r2SCAN gives an In atom (bonded to 5 O at 2.03 to 2.20 Å) (the lower in coupling of 2 such) in amorphous InGaZnO4 generated with a cooling rate of 270 K/ps (defect-free, quenched sample 3) (remark: such values missed their lab check, which had only other elements; a learned potential made the glass) a ¹¹⁵In nuclear quadrupole coupling constant (C_Q) of -215 MHz and an asymmetry parameter of the nuclear quadrupole interaction of 0.80.